{"compound": "orthorhombic Ba3Sn2O7", "space_group": "Cmmm, orthorhombic", "system": "-2.4% isotropic strain within the (100) plane", "method": "r2SCAN", "average volume per atom [Å³ per atom]": 15.2}
{"compound": "Co3Ga2In2", "space_group": "R-3m", "system": "+0.75% biaxial strain in the (10-10) plane", "method": "r2SCAN", "average volume per atom [Å³ per atom]": 14.9}
{"compound": "orthorhombic BaScCuSe3", "space_group": "Cmcm, orthorhombic", "system": "uniaxial strain ε = -1.5% along [100]", "method": "SevenNet-l3i5 (machine-learned potential)", "average volume per atom [Å³ per atom]": 24.4}
{"compound": "Cd2GaBiO6", "space_group": "R3", "method": "SevenNet-0 (machine-learned potential)", "average volume per atom [Å³ per atom]": 13.0}
{"compound": "orthorhombic CuAgCdSiSe2Te2", "space_group": "Aem2, orthorhombic", "method": "HSE06", "average volume per atom [Å³ per atom]": 27.0}
{"compound": "trigonal ZrTiVN3", "space_group": "P3m1, trigonal", "system": "+0.8% isotropic strain within the (0001) plane", "method": "r2SCAN", "average volume per atom [Å³ per atom]": 10.2}
{"compound": "orthorhombic Zr2MnIr2CuAl2", "space_group": "Fmm2, orthorhombic", "method": "MACE-MPA-0 (machine-learned potential)", "average volume per atom [Å³ per atom]": 15.5}
{"compound": "triclinic SrAg2SnS3Se", "space_group": "P1, triclinic", "system": "uniaxial strain ε = -0.75% along [010]", "method": "r2SCAN", "average volume per atom [Å³ per atom]": 24.8}
{"compound": "cubic Ca2ZrTaO6", "space_group": "Fm-3m, cubic", "method": "HSE06", "average volume per atom [Å³ per atom]": 13.2}
{"compound": "Cd7ZnSeTe7", "space_group": "R3m", "method": "PBEsol", "average volume per atom [Å³ per atom]": 32.6}
{"compound": "tetragonal Ta8Ni3Pt", "space_group": "I4/m, tetragonal", "method": "PBEsol", "average volume per atom [Å³ per atom]": 15.8}
{"compound": "monoclinic TaNiPt", "space_group": "C2/m, monoclinic", "system": "+2% isotropic strain within the (001) plane", "method": "PBEsol", "average volume per atom [Å³ per atom]": 14.8}
{"compound": "In4BiS3", "space_group": "I4/mmm", "system": "at 3 GPa", "method": "HSE06", "average volume per atom [Å³ per atom]": 23.5}
{"compound": "tetragonal MnCu2Ga", "space_group": "P4/mmm, tetragonal", "method": "PET-OMat-S (machine-learned potential)", "average volume per atom [Å³ per atom]": 12.3}
{"compound": "rhombohedral HgPbF6", "space_group": "R-3, rhombohedral", "method": "SevenNet-0 (machine-learned potential)", "remark": "doubtful: it relaxed to a cell whose proportions differ from the given one's by over 8%", "average volume per atom [Å³ per atom]": 17.9}
{"compound": "triclinic C10H8ClP3", "space_group": "P-1, triclinic", "method": "HSE06+D3(BJ)", "average volume per atom [Å³ per atom]": 12.8}